First-principles data

crystal	space group	case	theory	remark	result
monoclinic Hf₄SSe₇	Cm, no. 8	biaxial ε∥ = -2.4%, (100) plane	LAK	doubtful	electron effective mass m* 0.40 mₑ
hcp Hf	P63/mmc	+1.5% biaxial strain in the (10-10) plane, other dimensions held	DFT-PBE	-	min. optical phonon freq. at Γ (imag. as negative) 82.75 1/cm
InS	-	freestanding sheet, +1.6% in-plane uniaxial strain perpendicular to the shortest lattice vector	HSE06+D3(BJ)-ATM	-	E_vac − E_CBM 4.21 eV
rhombohedral Zn₅S₃Se₂	R3m, no. 160	-	Stillinger-Weber (force field)	-	volume 21.0 Å^3/atom
hexagonal Ba₃AgN	P6₃/mmc, no. 194	-	MS2	doubtful	density of states N(E) averaged over approximately EF ± 0.2 eV 0.780 states/eV per atom
monoclinic W₂InCuO₈	C2/c, no. 15	-	DFT-PBEsol	-	harmonic average of the effective mass of holes over crystal directions 1.579 mₑ
orthorhombic TiHfSi₄	Amm2, no. 38	-	PET-OMat-S (machine-learned potential)	-	formation energy from the elements -0.55 eV per atom
corundum-type Mg4Ta2O9	P-3c1	-1.5% biaxial strain in the (11-20) plane	DFT-r2SCAN	-	total energy per atom referenced to zero strain 5.050 meV/atom; ⟨σ∥⟩ (tension positive) -4.932 GPa